Simulation summary

Q: What does LAK on r²SCAN geometries give for a Zn atom (neighbours O at 1.94 and 1.96 Å; H at 1.75 Å; nearest metal Ga at 2.56 Å; 1.34 Å from the defect) at an O vacancy holding one H (charge -1; as H on metal; the missing O was bonded to 1 Ga and 2 Zn; nearest metals Zn at 1.3 Å, Zn at 1.6 Å, Ga at 1.7 Å, In at 3.1 Å and Zn at 3.5 Å) in low-density a-InGaZnO<sub>4</sub> (ρ = 5.24 g/cm³) (remark: such values missed their lab check; a learned potential made the glass; metals trap two of the electrons, and in HSE06 such forms are almost never as stable as charge +1)?
A: The quadrupole coupling C_Q of ⁶⁷Zn is 23.7 MHz and the field-gradient asymmetry η is 0.29.

Q: What does ωB97M-V//r²SCAN+rVV10 give for EtOH adsorbed on α-cristobalite SiO2(101) with 4.9 Si-CH3 per nm² (coverage 0.61 per nm², intact) (remark: not checked against measurements)?
A: The adsorption energy (negative if bound) is -0.44 eV.